First-principles data

Within DFT-r2SCAN, K2PtF8 (potassium platinum fluoride) in C2/m, monoclinic is found to have a mean Bader charge (K) of 0.92 e, a mean Bader charge (Pt) of 2.33 e and a mean Bader charge (F) of -0.52 e.